GGA-PBE predicts that rock-salt AgCl (space group Fm-3m) (+1.6% biaxial strain in the (111) plane) (remark: doubtful) has a direction-averaged hole mass m<sub>h</sub> (harmonic mean) of 0.726 m₀.

GGA-PBEsol predicts that Hf<sub>3</sub>Si<sub>3</sub>N<sub>8</sub> (space group #146) has a CBM effective mass of 0.99 m₀.

GGA-PBEsol predicts that TaMo<sub>2</sub>CN<sub>2</sub> (space group #8) (+0.8% (100) biaxial strain) has a cell length a of 7.554 Å, a b-axis length of 2.922 Å, a lattice constant c of 5.785 Å, a D<sub>calc</sub> of 11.00 g cm⁻³, an average distance from each atom to its closest neighbor of 2.183 Å and a shortest C–X distance (X in the first shell) of 2.181 Å.

MACE-MPA-0 (machine-learned potential) gives a freestanding sheet of SnSSe an average two-dimensional elastic modulus E<sub>2D</sub> of 53.84 N/m.

In the lab, unstrained Se (P3121) shows a band gap of 1.74 eV. r2SCAN+D3(BJ) predicts that Se (space group #221) (+2.4% (001) biaxial strain) has a theoretical E<sub>g</sub> of 0.0 eV.

LDA predicts that ThGa2 (space group P6/mmm) (-1.5% biaxial strain in the (0001) plane) has a DOS near E<sub>F</sub> (about ±0.2 eV) of 0.247 states/eV per atom, a Fermi velocity averaged over the Fermi surface of 5.065 10⁵ m/s, a strain energy E<sub>s</sub> of 6.043 meV atom⁻¹ and an average of the two in-plane principal stresses (tension taken as positive) of -3.117 GPa.

GGA-PBEsol gives Ca<sub>2</sub>Ni<sub>6</sub>P<sub>5</sub> (space group #139) (P = 2 GPa) an average volume per atom of 13 Å^3/atom.

GGA-PBEsol predicts that RuRhTi<sub>2</sub> (space group #123) (using the RuRhAl<sub>2</sub> cell parameters) has an average distance from each atom to its closest neighbor of 2.573 Å and a mean distance between the titanium site and the 8 closest atoms of 2.573 Å.